Calculated properties

Q: What does HSE06 (partly with r²SCAN force constants) + T-matrix and Boltzmann transport give for interstitial Al in α-Ga₂O₃ (q = +3, defect density 1×10²⁰ cm⁻³, without phonon-carrier scattering) (remark: the same calculation in r2SCAN missed its lab check on dopants that give free carriers; the defect's scattering is probably a little low)?
A: The κ_L (⊥ c, 300 K) is 10.5 W m⁻¹ K⁻¹ and the κ_L ∥ c at room temperature is 11.9 W m⁻¹ K⁻¹.

Q: What does LAK on r²SCAN geometries give for InSb (F-43m) with Zn replacing 1.56% of the In atoms (2.3×10²⁰ cm⁻³) (neutral dopants in a periodic supercell, lattice constants fixed at the undoped r2SCAN+rVV10 values, without SOC) (remark: not checked against measurements)?
A: The penetration of the Fermi level into the valence band is 0.124 eV and the CBM position above E_F is 0.467 eV.

Q: What does PBEsol give for Cu_4 on F-terminated TiN(111), F filling every site of the next N layer (most stable configuration found, no reaction with the surface) (remark: the same calculation in r2SCAN+rVV10 missed its lab check; the intact adatom is only metastable; an idealized termination)?
A: The −E_form per atom of the adsorbed cluster, relative to isolated adatoms (positive = stable) is 1.70 eV and the detachment energy of one atom to an isolated adatom is 2.44 eV.

Task: estimate the PBEsol result for interstitial Pt in sinoite (Si₂N₂O) (at the energy minimum of the migration path) (remark: a rival form or path lies close; not checked against measurements).
Answer: Ω_rel at q = 0 4.3 Å^3

Q: What does RPBE//rev-vdW-DF2 give for adsorbed WO₂Cl₂ on tetragonal WSi₂(112) (Si termination, 7.2 H/nm² preadsorbed) (A = 1.24 nm²) (remark: the same calculation in rev-vdW-DF2 missed its lab check on clean surfaces; the layer rearranges into a higher form than its reference, and a lower one may exist)?
A: The E_ads (negative if bound) is -1.01 eV.

Q: What does LAK on r²SCAN geometries give for an In atom (neighbours O at 2.06, 2.11, 2.15, 2.37 and 2.57 Å; H at 1.85 Å; nearest metal Ga at 3.28 Å; 1.85 Å from the defect) at interstitial H (charge -1; as H on metal; nearest metals In at 1.9 Å, In at 1.9 Å, Ga at 2.6 Å, In at 3.2 Å and Ga at 3.3 Å) in amorphous In-Ga oxide (In:Ga = 2:1) (remark: such values missed their lab check, which had only other elements; a learned potential made the glass; usually not the lowest form at this charge; includes a lasting rearrangement of the glass)?
A: The ¹¹⁵In quadrupole coupling C_Q (eQV_zz/h) is 280 MHz and the asymmetry parameter η of the electric field gradient tensor is 0.71.

Q: What does G0W0 from r²SCAN + r²SCAN+rVV10 relaxation energies give for interstitial Zn in Al4Sb3As [P-43m] (an ordered alloy) (remark: a lower state may be missing; spin-orbit coupling matters here, and is left out; not converged with the cell's size; not checked against measurements)?
A: The donor level (+/0) above E_v is 0.87 eV.

Task: estimate the r²SCAN with semicore states result for an O atom (bonded to 1 In and 2 Ga at 1.87 to 2.23 Å) in amorphous In-Ga oxide (In:Ga = 1:2) (defect-free, quenched sample 7) (remark: such values missed their lab check; a learned potential made the glass).
Answer: nuclear quadrupole coupling constant C_Q of ¹⁷O 5.48 MHz

Q: What does r²SCAN+rVV10 give for the band of the N-H stretch of weakly hydrogen-bonded NH bonded to three Al (one mode per cell) at the reacting site before the step N-H* + N-Hf(NH2)3* → (N)2Hf(NH2)2* + NH3 (earlier: HfCl4 binds at N-H and loses Cl as HCl, then NH3 replaces the grafted group's Cl with NH2, releasing HCl (three times)) on AlN(10-10), with one NH2 on each top Al and one H on each top N (0.9 nm² cell) (remark: not checked against measurements)?
A: The IR intensity per cell with the field normal to the surface is 11 km/mol.

Q: What does PBEsol give for the band of the Ga-O stretch of O bonded to two Ga and two Zn (one mode per cell) at the reacting site before the step O-H* + O-ZnEt* → (O)2Zn* + C2H6 (earlier: ZnEt2 binds at O-H and loses Et as C2H6) on a-InGaZnO₄ with 6.9 surface OH sites per nm² (simulation cell of 1.2 nm²) (remark: one small patch, and a learned potential made the glass)?
A: The mean length of the bonds involved in the stretch is 1.949 angstrom.

Q: What does r²SCAN+rVV10 give for dicobalt hexacarbonyl tert-butylacetylene adsorbed on bare Si(100), with buckled dimers (p(2×2)) (coverage 0.42 × 10¹⁴ cm⁻², molecular state) (remark: partly dissociated, with a bond stretched by over 18%)?
A: The change in vacuum level on adsorption is -0.01 eV.

Q: What does RPBE//r²SCAN+rVV10 give for the reaction 1/2 Cl2(g) → Cl(surface) on Cl adsorbed on clean In₀.₅Ga₀.₅As(110), coverage 12.3 nm⁻² (cell area 1.46 nm²) (remark: r2SCAN+rVV10 missed its lab check on metals; a rebuilt layer, which a real surface needn't reach; the alloy is an ordered stand-in)?
A: The mean differential reaction energy over the range from zero to this coverage is -1.30 eV and the coverage-averaged reaction energy, 11.0 nm⁻² → this coverage is -1.38 eV.